Calculated properties

When dissociation of adsorbed H2 into 2 adsorbed H atoms on Mo(321) at an I precoverage of 6.3 nm⁻² (surface cell area 1.11 nm²) is calculated with r2SCAN+rVV10//rev-vdW-DF2 (remark: the same calculation in rev-vdW-DF2 missed its lab check on clean surfaces' barriers; getting through the layer probably has a higher barrier; the saddle is mainly another motion than the bond's breaking; it binds differently on the clean surface; the top lies below the separated reactants or products), the ΔE_TS relative to the clean surface (gas-phase reference for both) is 0.44 eV.
When the surface reaction N2H4* → NH2NH* + H* over Ru(10-15) at a chd coverage of 1.2 per nm² (1.69 nm² cell, chd: 1,3-cyclohexadiene) is calculated with RPBE//rev-vdW-DF2 (remark: the clean surface's cell may differ in width), the ΔE_TS relative to the clean surface (gas-phase reference for both) is 0.63 eV.
We ran optB88-vdW//rev-vdW-DF2 on the surface reaction HCOOH* → COOH* + H* over Ir(111) in the presence of 3.1 adsorbed acac groups per nm² (1.61 nm² cell, acac: acetylacetonate) (remark: the same calculation in rev-vdW-DF2 missed its lab check on clean surfaces' barriers; the layer has a lower arrangement that the search missed; counts from the reactant's rearranged layer; the top may be too high, as its layer is in a higher form than the reactant's; the search may have missed a lower arrangement of the layer; it binds differently on the clean surface; the clean surface's cell may differ in width) and found that its ΔE_TS relative to the clean surface (gas-phase reference for both) is 0.23 eV.